Simulation summary

With DFT (r2SCAN), we obtain for CdBeO2 (I-42d) a shear modulus of 61 GPa and a Young's modulus of 162 GPa.

With r2SCAN+rVV10, we obtain for tetragonal Ba₄Te₃Br (I4/mmm) a shear modulus of 18 GPa and a Young's modulus of 45 GPa.

With DFT (r2SCAN), we obtain for orthorhombic GaInO₃ (Pnma) a shear modulus of 88 GPa and a Young's modulus of 231 GPa.

With r2SCAN+rVV10, we obtain for orthorhombic AlIn₇As₈ (P2₁2₁2) a shear modulus of 30 GPa and a Young's modulus of 78 GPa.

Calculations on rhombohedral BiSe (R-3m) with r2SCAN+D4 yield a shear modulus of 11 GPa and a Young's modulus of 30 GPa.

Calculations on Rb2TiF6 (P-3m1) with r2SCAN+U+rVV10 yield a shear modulus of 19 GPa and a Young's modulus of 47 GPa.

With r2SCAN+U, we obtain for tetragonal MoGa₂O₆ (P4₂/mnm) a shear modulus of 105 GPa and a Young's modulus of 272 GPa.

With r2SCAN+rVV10, we obtain for tetragonal Ta₃Se (P4₂/nbc) a shear modulus of 68 GPa and a Young's modulus of 184 GPa.

Calculations on triclinic WTa₃₅N₁₈ (P1) with DFT (r2SCAN) yield a shear modulus of 142 GPa and a Young's modulus of 367 GPa.

With r2SCAN+rVV10, we obtain for orthorhombic HfMg₂Te₄ (Cmmm) a shear modulus of 25 GPa and a Young's modulus of 63 GPa.

Calculations on Na2Mg5B4N8 (C222) with DFT (r2SCAN) yield a shear modulus of 19 GPa and a Young's modulus of 51 GPa.

Calculations on tetragonal Al₈Si (I4/mmm) with DFT (r2SCAN) yield a shear modulus of 37 GPa and a Young's modulus of 99 GPa.